Calculated properties

Compound; Symmetry; Functional; Average volume per atom [Å³ per atom]
Y6RhZn5; Cmmm; DFT (PBEsol); 21.3